First-principles data

We ran rev-vdW-DF2 on r2SCAN+rVV10 geometries on one Br atom on free-standing monolayer h-BN with a four-atom hole (one N and its three neighbours) (at the transition state for permeation) (remark: bonds of the sheet break open; the top is no saddle, but the path's highest minimum) and found that its net spin moment is 1 μB, its size of the largest atomic moment that opposes the main one (in its PAW sphere) is 0.40 μB and its size of the largest atomic moment (in its PAW sphere) is 0.42 μB.
When substitutional N on the Si site with added H near the Si3N4/Si(001) interface (d_int = 2.1 Å (in Si, from interface #1)) is calculated with hybrid DFT (HSE06) (remark: one site in one model), the net spin moment (charge state 0) is 0.00 μB.
We ran hybrid DFT (HSE06) on Sn_Zn defect near the interface between amorphous Al2O3 and the amorphous InGaZn4O7 beneath it (interface 2, depth 2.7 Å into a-InGaZn4O7, 4 oxygen neighbors) (remark: one site in one model) and found that its net spin moment (charge state +1) is 1 μB, its length of the Sn atom's shortest bond, to O (charge state +1) is 1.980 Å, its intrinsic atomic orbital (IAO) charge of the Sn atom (charge state +1) is 1.23 e and its largest Hirshfeld spin of one atom, on Sn (charge state +1) is 0.26 μB.
When interstitial C near the interface of SiO2 on the polar faces of 4H-SiC (model 3) (0.6 Å into the amorphous SiO2 from interface 2, the C face, (000-1), of 4H-SiC against SiO2, bonded to 1 C + 1 O at charge +2, bonded to 1 C + 1 H + 2 Si at charge -2) is calculated with hybrid DFT (HSE06) (remark: one site in one model; the defect moves or rebonds away from this site), the net spin moment (charge state +1) is 1 μB, the length of the C atom's shortest bond, to H (charge state +1) is 1.093 Å, the intrinsic atomic orbital (IAO) charge of the C atom (charge state +1) is 0.27 e and the largest Hirshfeld spin of one atom, on C (charge state +1) is 0.59 μB.
We ran rev-vdW-DF2 on r2SCAN+rVV10 geometries on one Ne atom on free-standing monolayer 1H-MoS2 with a double S vacancy spanning both faces at minimum separation (at the transition state for permeation) (remark: bonds of the sheet break open) and found that its net spin moment is 2 μB, its size of the largest atomic moment that opposes the main one (in its PAW sphere) is 0.83 μB and its size of the largest atomic moment (in its PAW sphere) is 1.32 μB.
We ran HSE06+D3(BJ) on the H interstitial near the amorphous HfO2/monolayer WS2 interface (0.4 Å into monolayer WS2 from interface 1, bonded to 1 O in charge state +1 and to 1 Hf in charge state -1) (remark: one site in one model; its depth differs with its charge) and found that its net spin moment (charge state -1) is 0.00 μB, its length of the H atom's shortest bond, to Hf (charge state -1) is 1.911 Å and its intrinsic atomic orbital (IAO) charge of the H atom (charge state -1) is -0.37 e.
We ran HSE06+D3(BJ) on an O vacancy with added F near the interface of amorphous Al2O3 on SnO(001) (2.7 Å into the SnO from interface 1) (remark: one site in one model; its depth differs with its charge) and found that its net spin moment (charge state -1) is 0.00 μB, its length of the F atom's shortest bond, to Sn (charge state -1) is 2.217 Å and its intrinsic atomic orbital (IAO) charge of the F atom (charge state -1) is -0.59 e.
When an O vacancy near the interface of an amorphous HfO2 layer on a WSe2 monolayer (interface 1, depth 6.3 Å into a-HfO2, 3 hafnium neighbors) is calculated with HSE06+D3(BJ) (remark: one site in one model), the net spin moment (charge state +1) is 1 μB, the shortest distance across the vacancy, Hf-Hf (charge state +1) is 3.14 Å and the largest Hirshfeld spin of one atom, on Hf (charge state +1) is 0.45 μB.
When interstitial H near the interface of orthorhombic HfO2(100) on amorphous Al2O3 (3.6 Å into the amorphous Al2O3 from interface 1, bonded to 1 O at charge +1, bonded to 2 Al at charge -1) is calculated with hybrid DFT (HSE06) (remark: one site in one model), the net spin moment (charge state 0) is 1 μB, the intrinsic atomic orbital (IAO) charge of the H atom (charge state 0) is 0.04 e and the largest Hirshfeld spin of one atom, on H (charge state 0) is 0.40 μB.
When a Ge vacancy near the interface of GeO2 on Ge(001) (0.9 Å into the Ge from interface 1, at a site bonded to 2 Ge + 2 O) is calculated with hybrid DFT (HSE06) (remark: one site in one model), the net spin moment (charge state -2) is 0.00 μB and the shortest distance across the vacancy, O-Ge (charge state -2) is 1.78 Å.
We ran hybrid DFT (HSE06) on a Ge vacancy near the SiO2/Ge(001) interface (depth 3.4 Å in Ge (interface 1), site coordinated by 4 Ge) (remark: one site in one model) and found that its net spin moment (charge state 0) is 0.00 μB and its shortest distance across the vacancy, Ge-Ge (charge state 0) is 3.31 Å.
We ran hybrid DFT (HSE06) on oxygen vacancy near the a-La2O3/a-HfO2 interface (interface 2, depth 2.2 Å into a-HfO2, 4 hafnium neighbors) (remark: one site in one model; the defect moves or rebonds away from this site) and found that its net spin moment (charge state +2) is 0.00 μB and its shortest distance across the vacancy, Hf-Hf (charge state +2) is 3.31 Å.
When substitutional P on the In site near the interface of In0.5Ga0.5As grown pseudomorphically on InP(001) (distance from interface 1 into InP = 6.8 Å, 4 bonds to P) is calculated with hybrid DFT (HSE06) (remark: one site in one model), the net spin moment (charge state +1) is 1 μB, the length of the P atom's shortest bond, to P (charge state +1) is 2.270 Å, the intrinsic atomic orbital (IAO) charge of the P atom (charge state +1) is 0.29 e and the largest Hirshfeld spin of one atom, on P (charge state +1) is 0.32 μB.
We ran hybrid DFT (HSE06) on an O vacancy carrying 2 added H near the interface of an Al2O3 layer on As-terminated In0.5Ga0.5As(001) (a-Al2O3, 1.0 Å from interface 1 = upper As-terminated In0.5Ga0.5As(001) surface in contact with Al2O3) (remark: one site in one model) and found that its net spin moment (charge state -1) is 1 μB and its largest Hirshfeld spin of one atom, on As (charge state -1) is 0.65 μB.
We ran hybrid DFT (HSE06) on In on Hf's site near the interface of amorphous HfO2 on amorphous In3GaZn2O8 (5.6 Å into the amorphous HfO2 from interface 2, at a site bonded to 6 O) (remark: one site in one model) and found that its net spin moment (charge state +1) is 0.00 μB, its length of the In atom's shortest bond, to O (charge state +1) is 2.049 Å and its intrinsic atomic orbital (IAO) charge of the In atom (charge state +1) is 1.17 e.
When a near-interface V_Si decorated with H at the Si4O5N2–Si(001) interface (d_int = 1.0 Å (in Si, from interface #1)) is calculated with hybrid DFT (HSE06) (remark: one site in one model; the defect moves or rebonds away from this site), the net spin moment (charge state 0) is 1 μB, the length of the H atom's shortest bond, to Si (charge state 0) is 1.488 Å, the intrinsic atomic orbital (IAO) charge of the H atom (charge state 0) is -0.06 e and the largest Hirshfeld spin of one atom, on Si (charge state 0) is 0.54 μB.
We ran hybrid DFT (HSE06) on interstitial-type N defect near the boundary of non-crystalline HfO2 on non-crystalline InGaZn4O7 (0.6 Å into the amorphous HfO2 from interface 2, bonded to 3 O at charge +5, bonded to 1 Hf + 1 In + 1 O + 1 Zn at charge -1) (remark: one site in one model) and found that its net spin moment (charge state +1) is 2 μB, its length of the N atom's shortest bond, to O (charge state +1) is 1.223 Å, its intrinsic atomic orbital (IAO) charge of the N atom (charge state +1) is -0.29 e and its largest Hirshfeld spin of one atom, on N (charge state +1) is 0.92 μB.
We ran hybrid DFT (HSE06) on Zr_Al defect near the interface between amorphous ZrO2 and the amorphous Al2O3 beneath it (interface 1, depth 0.8 Å into a-Al2O3, 5 oxygen neighbors) (remark: one site in one model) and found that its net spin moment (charge state -1) is 0.00 μB, its length of the Zr atom's shortest bond, to O (charge state -1) is 1.993 Å and its intrinsic atomic orbital (IAO) charge of the Zr atom (charge state -1) is 1.61 e.
We ran hybrid DFT (HSE06) on V_N defect in the interface region of Si3N4 on GaN(1-100) (interface 2, depth 2.5 Å into a-Si3N4, 3 silicon neighbors) (remark: one site in one model) and found that its net spin moment (charge state -1) is 0.00 μB and its shortest distance across the vacancy, Si-Si (charge state -1) is 2.20 Å.
We ran hybrid DFT (HSE06) on the Ga vacancy-3H complex in the near-interface region of Al2O3 on GaN(0001) (0.8 Å into the GaN from its (0001) gallium-face interface with Al2O3 (interface 1)) (remark: one site in one model; the defect moves or rebonds away from this site; its depth differs with its charge) and found that its net spin moment (charge state +6) is 0.00 μB.
When a regular Hf atom (as a self-trapping site) near the interface of HfO2/nitrided SiO2 on Si(001) (0.5 Å into a-SiO2 from interface 3, where SiO2 meets HfO2 (second interface), neighbours: 2 N, 3 O) is calculated with hybrid DFT (HSE06) (remark: one site in one model), the net spin moment (charge state 0) is 0.00 μB.
We ran hybrid DFT (HSE06) on interstitial H near the Si(001)/HfO2 interface (0.1 Å into the amorphous HfO2 from interface 2, the lower (001) face of Si against HfO2, bonded to 1 O at charge +1, bonded to 1 H at charge -1) (remark: one site in one model; the defect moves or rebonds away from this site; its depth differs with its charge) and found that its net spin moment (charge state -1) is 0.00 μB, its length of the H atom's shortest bond, to H (charge state -1) is 0.751 Å and its intrinsic atomic orbital (IAO) charge of the H atom (charge state -1) is 0.02 e.
We ran hybrid DFT (HSE06) on nitrogen vacancy near the a-Al2O3/a-Si3N4 interface (interface 2, depth 3.1 Å into a-Si3N4, 3 silicon neighbors) (remark: one site in one model) and found that its net spin moment (charge state 0) is 1 μB, its shortest distance across the vacancy, Si-Si (charge state 0) is 2.53 Å and its largest Hirshfeld spin of one atom, on Si (charge state 0) is 0.29 μB.
We ran hybrid DFT (HSE06) on interstitial-type O defect near the boundary of non-crystalline Al2O3 on non-crystalline InGa3Zn2O8 (3.6 Å from interface 1 in a-Al2O3, coordinated by 1 Al and 1 O in the +1 charge state and by 4 Al in the -2 charge state) (remark: one site in one model) and found that its net spin moment (charge state -1) is 1 μB, its length of the O atom's shortest bond, to Al (charge state -1) is 1.827 Å, its intrinsic atomic orbital (IAO) charge of the O atom (charge state -1) is -0.56 e and its largest Hirshfeld spin of one atom, on O (charge state -1) is 0.66 μB.
We ran hybrid DFT (HSE06) on an As dangling bond (backed by two Ga and one As) with added NH2 near the interface of Al2O3 on As-terminated GaAs(001) (GaAs side of interface 2 with Al2O3 (lower GaAs(001) face, As-terminated), distance 1.2 Å) (remark: one site in one model; the passivant also bonds to other atoms) and found that its net spin moment (charge state -2) is 0.00 μB.
When interstitial C atom in the vicinity of the SiO2/Si3N4 interface (1.3 Å into the amorphous SiO2 from interface 2, bonded to 1 N + 1 O + 1 Si at charge +2, bonded to 1 O + 2 Si at charge -2) is calculated with hybrid DFT (HSE06) (remark: one site in one model; its depth differs with its charge), the net spin moment (charge state +1) is 1 μB, the length of the C atom's shortest bond, to O (charge state +1) is 1.318 Å, the intrinsic atomic orbital (IAO) charge of the C atom (charge state +1) is -0.05 e and the largest Hirshfeld spin of one atom, on C (charge state +1) is 0.50 μB.
When a near-interfacial O vacancy in the Al2O3/InP(001) heterostructure (In-terminated substrate) (1.1 Å into the amorphous Al2O3 from interface 1, the upper cation-terminated (001) face of InP against Al2O3, at a site bonded to 2 Al + 1 In) is calculated with hybrid DFT (HSE06) (remark: one site in one model), the net spin moment (charge state +1) is 1 μB, the shortest distance across the vacancy, Al-In (charge state +1) is 4.04 Å and the largest Hirshfeld spin of one atom, on In (charge state +1) is 0.43 μB.
We ran hybrid DFT (HSE06) on missing O atom with Cl added, near the boundary of amorphous HfO2 on amorphous InGaZnO4 (z = 5.7 Å into amorphous HfO2, with z = 0 at interface 1) (remark: one site in one model) and found that its net spin moment (charge state +1) is 0.00 μB, its length of the Cl atom's shortest bond, to Hf (charge state +1) is 2.506 Å and its intrinsic atomic orbital (IAO) charge of the Cl atom (charge state +1) is -0.30 e.
We ran hybrid DFT (HSE06) on an O vacancy with 2 H atoms added near the interface between orthorhombic Hf0.5Zr0.5O2(100) and amorphous SiO2 (depth into orthorhombic Hf0.5Zr0.5O2 from interface 1: 5.9 Å) (remark: one site in one model; a broken-symmetry spin state) and found that its net spin moment (charge state -2) is 0.00 μB and its largest Hirshfeld spin of one atom, on Zr (charge state -2) is -0.42 μB.
We ran hybrid DFT (HSE06) on a missing oxygen atom with 2 added hydrogen atoms near the GaN(1-100)/SiO2 interface (z = 0.7 Å into amorphous SiO2, with z = 0 at interface 1) (remark: one site in one model) and found that its net spin moment (charge state 0) is 0.00 μB.
We ran hybrid DFT (HSE06) on H interstitial defect in the vicinity of the monoclinic HfO2(001)/a-SiO2 interface (site in a-SiO2 at 0.2 Å from interface no. 2, bound to 1 O in the +2 state and to 1 Hf plus 1 Si in the -1 state) (remark: one site in one model) and found that its net spin moment (charge state +2) is 1 μB, its length of the H atom's shortest bond, to O (charge state +2) is 0.981 Å, its intrinsic atomic orbital (IAO) charge of the H atom (charge state +2) is 0.41 e and its largest Hirshfeld spin of one atom, on O (charge state +2) is 0.86 μB.
We ran hybrid DFT (HSE06) on a Si vacancy near the interface of SiO2 on Si(001) (model 3) (0.5 Å into the Si from interface 1, at a site bonded to 4 Si) (remark: one site in one model) and found that its net spin moment (charge state 0) is 0.00 μB and its shortest distance across the vacancy, Si-Si (charge state 0) is 2.65 Å.